Computed values

PBEsol gives HfSi4C4Sn in Cm (biaxially strained by -3% in the (001) plane) an average volume per atom of 13.1 Å^3/atom.

HSE06 gives MgZnO2 in I-42d (+0.75% biaxial strain in the (001) plane) a conduction-band effective mass of 0.32 m_e.

PBEsol gives Zr2SiGeO8 in I-4m2 an average volume per atom of 11.3 Å^3/atom.

r2SCAN gives Ni9AuSn2 in P4/mmm a net magnetic moment μ of 0.21 μB/atom.

PBEsol gives LiMgLa2Co2Si4 in C222 a maximum local spin moment of 0.510 Bohr magnetons.

HSE06+D3(BJ) gives C4H8N10O8 in P-1 (biaxially strained by -1.5% in the (001) plane) a calculated direct gap Eg,dir of 3.788 eV.

SOGGA gives YTiTaO6 in P42nm a conduction-band effective mass of 1.88 m_e.

HSE06 predicts that CdZn2SeTe2 in P3m1 (+1.5% uniaxial strain along [11-20]) has a calculated E_gap of 0.99 eV.